Within r²SCAN, U3VSb5 [P63/mcm] is found to have an elastic stiffness C11 of 128 GPa, an elastic stiffness C12 of 43.0 GPa, an elastic stiffness C13 of 46.9 GPa, an elastic stiffness C33 of 128 GPa and an elastic stiffness C44 of 43.8 GPa.

Within r²SCAN, Ga8 Ni3 Pd2 [Cmmm] is found to have a lightness (L*) of 77, an a* value of 4, a CIE 1976 b* coordinate of 3 and a colour coordinate C* (CIELAB) of 5.

Within r2SCAN+rVV10, C₁₂H₁₈N₂O₃S [P1̄] is found to have a K/μ of 2.36, a longitudinal speed of sound of 3.40 km/s, a transverse sound velocity of 1.77 km/s, a mean sound speed of 1.98 km/s, a ΘD of 286 K and a minimum lattice thermal conductivity of 0.91 W/(m·K).

Within r²SCAN, La1 Rh6 Sb1 Si3 [P6̄m2] is found to have an average Bader volume of La of 19.2 Å³, an average Bader volume of Rh of 17.1 Å³, an average Bader volume of Si of 12.2 Å³ and an average Bader volume of Sb of 14.9 Å³.

Within r2SCAN+U, Co1 Cs1 O8 Se2 [P1̄] is found to have an effective density of states for holes at room temperature of 4.5e+20 cm⁻³, an energy offset ΔE to the next same-spin valence band of 0.00 eV and an energy separation between the spin-up and spin-down valence-band maxima of 0.02 eV.

Within r²SCAN, BaSr2Ga2Ge2 [Immm] is found to have a rigidity modulus of 33.5 GPa, an E-modulus of 80.1 GPa, a Poisson's ratio of 0.20, a density of 4.93 g/cm3, a bulk modulus (K) of 43.8 GPa and a universal anisotropy index (5G_V/GR + KV/KR − 6) of 0.09.

Within r2SCAN+U+rVV10, Cl6 Mg1 Ni2 [C2/m] is found to have a minimum Ni–Cl interatomic distance of 2.40 angstrom and a minimum Mg–Cl interatomic distance of 2.47 angstrom.

Within r2SCAN+rVV10, Ba2 In1 Sm1 Te5 [Cmc2₁] is found to have an average net Bader charge per Ba atom of 1.42 e, an average net Bader charge per Sm atom of 1.75 e, an average net Bader charge per In atom of 0.78 e and an average net Bader charge per Te atom of -1.08 e.

Within r²SCAN, Mg2 Sc2 Tc1 [I4/mmm] is found to have an unscreened Drude plasma energy of 4.19 eV, an unscreened plasma energy (minimum over polarisation directions) of 3.90 eV, an energy of the lowest plasmon mode of 12.01 eV, a −Re(ε)/Im(ε) at a wavelength of 633 nm of 0.11, a solar absorptance αs (opaque) of 40 % and a visible transmittance T_vis at a film thickness of 10 nm of 25 %.

Within r²SCAN, F7 Ge1 Yb1 [P2₁] is found to have a volume of 13.0 A^3/atom.

Within r²SCAN, Ag12 Sr2 Zn5 [R3̄m] is found to have a volume of 19.0 A^3/atom.

C20H14ClNO4 [P-1] was studied in r2SCAN+rVV10, where its E_f equals -0.19 eV per atom.

Ba1 In4 Ni1 [Pmma] was studied in r²SCAN, where its average net Bader charge per Ba atom equals 1.20 e, its average net Bader charge per Ni atom equals -0.59 e and its average net Bader charge per In atom equals -0.15 e.

Within r²SCAN, Hf3Co2Au3 [P-62m] is found to have an elastic stiffness C11 of 274 GPa, an elastic stiffness C12 of 112 GPa, an elastic stiffness C13 of 112 GPa, an elastic stiffness C33 of 234 GPa and an elastic stiffness C44 of 68.4 GPa.

YMg5Pt2 [Immm] was studied in r²SCAN, where its interband contribution to ε2 at 3 eV equals 6.5 and its interband contribution to ε2 at 5 eV equals 4.0.

Ir1 Rh6 Ti1 [Fm3̄m] was studied in r²SCAN (remark: metallic, and in good metals electrons carry most of the heat), where its K/μ equals 1.72, its longitudinal speed of sound equals 6.23 km/s, its transverse sound velocity equals 3.56 km/s, its mean sound speed equals 3.96 km/s, its ΘD equals 491 K and its minimum lattice thermal conductivity equals 1.3 W/(m·K).

Rh4 W1 Zn3 [P4/mmm] was studied in r²SCAN, where its average interband contribution to Im(ε) in the 800–2500 nm range equals 27.

Au1 Bi2 Sn3 Sr3 [P6̄2m] was studied in r2SCAN+rVV10, where its partial DOS of Sr 4d states at EF per eV and Sr atom equals 0.32, its partial DOS of Au 5d states at EF per eV and Au atom equals 0.13, its partial DOS of Sn 5s states at EF per eV and Sn atom equals 0.11, its partial DOS of Sn 5p states at EF per eV and Sn atom equals 0.50, its partial DOS of Bi 6s states at EF per eV and Bi atom equals 0.034 and its partial DOS of Bi 6p states at EF per eV and Bi atom equals 0.48.

Within r²SCAN, HfZrFe2 [Fm-3m] is found to have an interband contribution to ε2 at 3 eV of 22 and an interband contribution to ε2 at 5 eV of 11.

Within r²SCAN, SrNdCuS3 [Pnma] is found to have an E_f of -1.92 eV per atom.

Within r²SCAN, Ca5 Cu2 In1 [I4/mcm] is found to have a ratio of absorption cross-section to particle volume for a small sphere suspended in water at wavelengths of 400 to 700 nm of 43 μm²/μm³ and a ratio of absorption cross-section to particle volume for a small sphere suspended in water at wavelengths of 700 to 1350 nm of 5.6 μm²/μm³.

Hf2 Pd1 Zn3 [Fmmm] was studied in r²SCAN, where its minimum Zn–Zn interatomic distance equals 2.48 angstrom, its minimum Pd–Zn interatomic distance equals 2.56 angstrom, its minimum Hf–Zn interatomic distance equals 2.92 angstrom and its minimum Hf–Pd interatomic distance equals 2.93 angstrom.

Within r2SCAN+rVV10, Ba2 In1 Mn1 Se5 [Cmc2₁] is found to have a maximum ρλ over the transport axes of 573 ×10⁻¹⁶ Ω m² and a transport spin polarization of 100 %.

Within r²SCAN, Ca1 Fe1 Sn3 [I4mm] is found to have a maximum ρλ over the transport axes of 24.5 ×10⁻¹⁶ Ω m² and a transport spin polarization of 44 %.

CrSbI6 [C2] was studied in r2SCAN+U+rVV10, where its average net Bader charge per Cr atom equals 1.26 e, its average net Bader charge per Sb atom equals 1.05 e and its average net Bader charge per I atom equals -0.38 e.

C15 LaPt₂ was studied in r²SCAN, where its principal EFG component Vzz at the La site equals 0.00 ×10²¹ V/m².

Within r²SCAN, Au3 Ir1 Zn6 [P2₁/m] is found to have a number of 5d electrons per iridium atom in filled states of 8.6, an occupied Ir 5d band center relative to the Fermi level of -2.61 eV, a number of 5d electrons per gold atom in filled states of 9.8, an occupied Au 5d band center relative to the Fermi level of -5.19 eV, a number of 3d electrons per zinc atom in filled states of 10 and an occupied Zn 3d band center relative to the Fermi level of -7.77 eV.

scheelite-type LiBiF₄ was studied in r²SCAN, where its number of 6s electrons per bismuth atom in filled states equals 1.9, its occupied Bi 6s band center relative to the valence band maximum equals -7.08 eV, its number of 6p electrons per bismuth atom in filled states equals 0.9, its occupied Bi 6p band center relative to the valence band maximum equals -4.16 eV, its number of 2p electrons per fluorine atom in filled states equals 5.7 and its occupied F 2p band center relative to the valence band maximum equals -2.73 eV.

Fe1 K1 N3 Np1 [P1̄] was studied in r²SCAN, where its n-type DOS effective mass equals 3.1 m_e, its conduction-band effective DOS at room temperature equals 1.3e+20 cm⁻³, its energy of the next same-spin conduction band above the lowest conduction band equals 0.72 eV, its mh* equals 23 m_e, its m*_DOS,h equals 15 m_e and its effective density of states for holes at room temperature equals 1.5e+21 cm⁻³.

Within r²SCAN, As2 S1 Sc3 [P3̄m1] is found to have a B0 of 94 GPa.

AgBi(SeO4)2 [I-4] was studied in r²SCAN, where its n-type DOS effective mass equals 0.66 m_e, its conduction-band effective DOS at room temperature equals 1.4e+19 cm⁻³, its energy difference between the first and second conduction bands equals 1.36 eV, its mh* equals 3.6 m_e, its m*_DOS,h equals 9.0 m_e and its effective density of states for holes at room temperature equals 6.7e+20 cm⁻³.

Ca2 Ir2 Sn1 [Immm] was studied in r²SCAN, where its optical reflectivity R at 450 nm equals 43 %, its optical reflectivity R at 550 nm equals 45 %, its optical reflectivity R at 633 nm equals 50 % and its optical reflectivity R at 650 nm equals 49 %.